compound & method & log10 of the contact resistivity in Ω cm² \\
\hline
B for Si in plane 4 (site 8, with 4 Si as neighbours) at a contact of amorphous Ti0.50Si0.50 on Si, wide sample 7 & a tunnelling model on HSE06 with spin–orbit coupling & -9.07 \\
substitutional P on Ge site 3 of plane 2, with 1 Ge and 3 Si nearest neighbors, in sample 3 of an amorphous Ti$_{0.33}$(Si,Ge)0.67 contact to Si$_{0.5}$Ge$_{0.5}$ & a tunnelling model on HSE06 with spin–orbit coupling & -9.43 \\